Simulation summary

C₅Ta₄V [No. 139], substitutional N on the C site (next to 6 Ta), 1 in every 25 substituted / HSE06 (remark: doubtful: it includes the strain energy of another functional's geometry) / ΔE_sub: -0.9 eV
AsGa₃NSb [No. 8] / PET-OMAD-S (machine-learned potential) / modulus of rigidity (Hill average): 39.74 GPa / isotropic Young's modulus in the Voigt–Reuss–Hill (VRH) scheme: 101.7 GPa / Hill-averaged Poisson ratio: 0.279 / polycrystalline P-wave velocity: 4.688 km s⁻¹ / S-wave velocity of the polycrystalline material: 2.595 km s⁻¹ / Debye temperature (elastic): 318.7 K
MgCdSSe [Pmc21] / BLYP+D3(BJ) / calculated widest band gap in the vicinity of the Fermi level: 1.995 eV / calculated occupied-unoccupied gap: 1.995 eV
Al6C3N2 [R-3m] / HSEsol / calculated widest band gap in the vicinity of the Fermi level: 0.356 eV / calculated occupied-unoccupied gap: 0.356 eV
BaZrO3 [I4/mcm], Na substituting for Zr, 1 in 8 / optB88-vdW (remark: doubtful: the moment doesn't fit the electron count, so bands are partly filled on this k-mesh) / total spin magnetic moment of the cell: 2.796 μ_B / highest spin moment of any atom: 0.323 μ_B
AuLaS₂ [No. 51] / r2SCAN / calculated bandgap: 0.3 eV
Hf3Ti2C5 [C2/m], Ta substituting for Ti, 1 in 6 / r2SCAN / ΔE_sub: -0.1 eV
MgLaInSiO6 [I-4] / r2SCAN / ρ: 6.331 g/cm3 / mean NN distance: 1.925 angstrom / a: 5.301 angstrom / cell length c: 7.508 angstrom / average distance from La to its 12 nearest neighbors: 2.679 angstrom / average distance from In to its 12 nearest neighbors: 2.661 angstrom
Au₃CaY₂ [No. 123], (101) surface plane, film thickness 10.1 Å / HSE12s+SOC / work function Φ: 3.4 eV
Ti2WNi [P4/mmm], (110) surface, 6.6 Å film / LDA / average DOS within approximately ±0.2 eV of the Fermi level: 1.412 states/eV per atom
ordered Cd₀.₆Zn₀.₄S₀.₆Se₀.₄ [No. 44], (100) surface plane, film thickness 4.0 Å / r2SCAN+rVV10 (remark: doubtful: it includes the strain energy of another functional's geometry) / surface energy: 0.5 J/m2
AgBaLaS₃ [No. 11] / r2SCAN / conduction-band effective mass: 0.77 mₑ
CuGaIrPd [No. 216], (110) surface plane, film thickness 10.6 Å / HSE06 / average DOS within approximately ±0.2 eV of the Fermi level: 0.318 states/eV per atom
GeMg₂O₈Si₂ [No. 12] / PBEsol / calculated widest band gap in the vicinity of the Fermi level: 3.252 eV / calculated occupied-unoccupied gap: 3.252 eV
MgYRh [P31m], Hf substituting for Y, 1 in 9 / PBEsol / ΔE_sub: 0.5 eV
La₅RuSn₂ [No. 55], (010) surface plane, film thickness 12.5 Å / HSE12s / average DOS within approximately ±0.2 eV of the Fermi level: 0.858 states/eV per atom